DFT results

SCAN gives monoclinic Ta3Co8Al (space group C2/m, monoclinic) a N(E) within ~0.4 eV of E_F of 0.554 states/eV per atom.

PBE gives orthorhombic MnFe2Pd4Ni5 (space group Pmm2, orthorhombic) (biaxially strained by +1% in the (001) plane) a N(E) within ~0.4 eV of E_F of 0.768 states/eV per atom, a DOS spin polarization near E_F of -48.93 % and a maximum local spin moment of 3.632 μ_B.

PBEsol gives monoclinic ReSTe (space group Pm, monoclinic) a N(E) within ~0.4 eV of E_F of 0.340 states/eV per atom.

PBE predicts that tetragonal RuCoNi2Si8 (space group P4mm, tetragonal) (biaxially strained by -1% in the (001) plane) has a N(E) within ~0.4 eV of E_F of 0.296 states/eV per atom, a strain-induced change in total energy of 1.451 meV atom⁻¹ and an average in-plane normal stress (+ tensile, − compressive) of -1.784 GPa.

PBEsol predicts that Rh6B2Sn5 (space group P-62m) (+1.6% uniaxial strain along [11-20]) has a N(E) within ~0.4 eV of E_F of 0.308 states/eV per atom, a strain-induced change in total energy of 2.397 meV atom⁻¹ and a uniaxial stress (tension positive) of 3.136 GPa.

LDA predicts that orthorhombic Hf2WMoSi8 (space group Cmm2, orthorhombic) (using the Ta2WMoSi8 cell parameters) has a N(E) within ~0.4 eV of E_F of 0.366 states/eV per atom.

PBE gives orthorhombic chromium orthoniobate (space group Cmmm, orthorhombic) (FM state) a N(E) within ~0.4 eV of E_F of 0.175 states/eV per atom and a DOS spin polarization near E_F of 79.89 %.

PBEsol predicts that rhombohedral elemental bismuth has a N(E) within ~0.4 eV of E_F of 0.229 states/eV per atom.

PBEsol gives β-brass (CuZn) a N(E) within ~0.4 eV of E_F of 0.253 states/eV per atom.

rVV10 gives trigonal ordered ZrSe0.5Te1.5 (space group P3m1, trigonal) a N(E) within ~0.4 eV of E_F of 0.421 states/eV per atom.

PBE gives SnWO5 (space group Pmma) a N(E) within ~0.4 eV of E_F of 0.160 states/eV per atom.

r2SCAN+D3(BJ) gives trigonal WZrS4 (space group P-3m1, trigonal) a N(E) within ~0.4 eV of E_F of 0.126 states/eV per atom.